With HSE06 at r2SCAN's lattice, we obtain for a silicon dopant on a hafnium site neighboring a silicon dopant on a hafnium site (SiHf–SiHf) in ferroelectric orthorhombic hafnium oxide (C1 geometry, q = -2) an average distance to 3 neighbouring O atoms from the defect Si whose closest O is nearer of 1.656 Å and an average distance to 3 neighbouring O atoms from the defect Si whose closest O is further away of 1.659 Å.

Calculations on a lanthanum dopant on a hafnium site neighboring a silicon-on-hafnium antisite defect (LaHf–SiHf) in hafnium silicate (HfSiO4) (I4_1/amd) (C1 geometry, q = -2) with PBEsol at r2SCAN's lattice yield an average Si–O bond length over 3 bonds to the defect Si of 1.773 Å.